When SrCaTi2N4 (P4mm) is calculated with DFT (PBEsol), the hole eff. mass (directional harmonic avg.) is 0.351 m_e, the G_H is 35.32 GPa, the Hill-averaged Young's modulus is 97.56 GPa, the C11 is 181.2 GPa and the C12 is 176.6 GPa.

When Al4P3As (R3m) (-1.5% biaxial strain in the (0001) plane, other dimensions held) is calculated with r2SCAN meta-GGA, the ⟨d_NN⟩ is 2.360 angstrom, the shortest P nearest-neighbour distance is 2.354 angstrom and the largest P–ligand distance in the first coordination shell is 2.358 angstrom.

We ran r²SCAN+rVV10 on SrMgCd2Zn2 (P-3m1) and found that its near-Fermi-level density of states (DOS, window half-width ≈ 0.2 eV) is 0.405 states/eV per atom.

When IrPS (P2₁3) is calculated with PET-OMat-S (machine-learned potential), the atomic volume is 15.4 Å^3/atom.